Calculated properties

We ran WC on Ga2In3AlN6 (space group Amm2) and found that its calculated min. direct gap is 1.043 eV.